We ran PBEsol on WFeRu6 (P4/mmm) (+1.12% shear strain between [001] and [110]) (remark: not the ground state) and found that its magnetic moment is 0.00 μB per atom.